Simulation summary

Crystal; Space group; System; Theory; Remark; Result
V_Pd on PdSi(100) (MnP prototype, Si termination); -; bulk-terminated surface; PBEsol; "not checked against measurements; its lowest form is Si vacancy plus Si on Pd's site; another, rearranged cut of this plane is lower; this ideal face wouldn't be stable in equilibrium"; effective formation energy with chemical potentials set by the stoichiometric bulk crystal at 300 °C -0.43 eV
molybdenum disilicide; No. 139; V_Mo-V_Si divacancy; PBEsol; "the same calculation in r2SCAN missed its lab check on diffusion in compounds; may not be converged with the cell's size"; effective defect formation energy in the stoichiometric compound at 300 °C 4.16 eV